Simulation summary

| Crystal | Symmetry | Method | Remark | Mixing enthalpy with respect to Imma SnGe2N4 and Imma SiGe2N4 [meV atom⁻¹] |
|---|---|---|---|---|
| ordered Sn0.5Si0.5Ge2N4 | C2/m, no. 12 | r2SCAN+D3(BJ) | doubtful: it includes the strain energy of another functional's geometry | 35.25 |